{"compound": "AcUZrO6", "space_group": "P-31c", "method": "r²SCAN+U shifted to the HSE06 gap", "refractive index at 589 nm (across c)": 2.05, "refractive index at 589 nm (along c)": 1.91}
{"compound": "C6H10O", "space_group": "P212121", "method": "r²SCAN+rVV10", "hole mass (along b) [m_e]": 3.7, "hole mass (along a) [m_e]": 4.0}
{"compound": "tetragonal CrNiPt6", "space_group": "P4/mmm", "method": "DFT-r2SCAN", "mean Bader basin volume (Cr) [Å³]": 9.3, "mean Bader basin volume (Ni) [Å³]": 10.0, "mean Bader basin volume (Pt) [Å³]": 16.2}
{"compound": "orthorhombic Sr2LaTaN4", "space_group": "Pmn2_1", "method": "DFT-r2SCAN", "calculated band gap [eV]": 2.15}